PBEsol gives the band of the Si-N stretch of NH2 bonded to Si (mixed with the motion of the slab's own bonds; rock of NH2 bonded to Si; 2 modes per cell) at the reacting site before the step N-H* + HfCl4 → N-HfCl3* + HCl on alpha-cristobalite SiO₂ (101) surface carrying 4.9 × 10¹⁴ NH₂/cm² (cell area 1.6 nm²) (remark: not checked against measurements; one of several forms of this termination; rough, from few k-points) a total in-plane IR intensity per cell (both components added) of 68 km/mol.

PBEsol gives the band of the rock of SiH3 bonded to Si (2 modes per cell) at the reacting site after the step SiH4(g) → SiH3* + H* (at the two atoms of one dimer (bare Si and bare Si)) on bare Si(001) slab with the (2×1) reconstruction (cell area 2.4 nm²) (remark: not checked against measurements; the product may have lower forms; rough, from few k-points) a total in-plane IR intensity per cell (both components added) of 16 km/mol.